First-principles data

Within r²SCAN+D4, a ThSbCl(001) slab (P4/nmm) is found to have a work function of 4.81 eV. Within PBE, a CsIrPb₄(001) slab (P4/nbm) is found to have a work function of 1.31 eV.